- trigonal Zn4Hg3CdTe8 (P3m1, trigonal): SevenNet-0 (machine-learned potential) formation energy -0.4 eV/atom
- In7N2P2Sb3 (R3m): r2SCAN formation energy 0.0 eV/atom
- Sr3MgO (Pm-3m): HSE06 (remark: doubtful: it includes the strain energy of another functional's geometry) formation energy -1.1 eV/atom
- triclinic AlCd2AgSe4 (P1, triclinic), P1-ordered, unlike-pair fraction 54%: HSE06 formation energy -0.7 eV/atom
- orthorhombic VZrHf2N4 (Pmmm, orthorhombic): LDA (remark: doubtful: it includes the strain energy of another functional's geometry) formation energy -1.9 eV/atom
- Y2SiSe (R-3m): optB86b-vdW (remark: doubtful: it includes the strain energy of another functional's geometry) formation energy -1.4 eV/atom
- trigonal Au2Co7 (P-31m, trigonal): HSE06 (remark: doubtful: it includes the strain energy of another functional's geometry) formation energy 0.1 eV/atom
- orthorhombic ZnLu2Si2 (Immm, orthorhombic): PBEsol formation energy -0.7 eV/atom